Computed values

When a two-dimensional crystal of LaBr$_2$ (biaxial in-plane strain ε = +2%) is calculated with PBEsol, the density of states within about 0.2 eV of the Fermi level is 1.539 states/eV per atom.
We ran RPBE on ZrWGe$_2$Si$_2$ in C2 (fixed TiWGe$_2$Si$_2$ cell) and found that its density of states within about 0.2 eV of the Fermi level is 0.286 states/eV per atom.
When fluorite-type CoSi$_2$ in Fm$\bar{3}$m is calculated with r²SCAN, the density of states within about 0.2 eV of the Fermi level is 0.321 states/eV per atom and the mean Fermi velocity is 7.903 10⁵ m/s.
We ran PBEsol on Pt$_2$Ge in P6$_3$/mmc (fixed Co$_2$Ge cell) and found that its density of states within about 0.2 eV of the Fermi level is 0.398 states/eV per atom.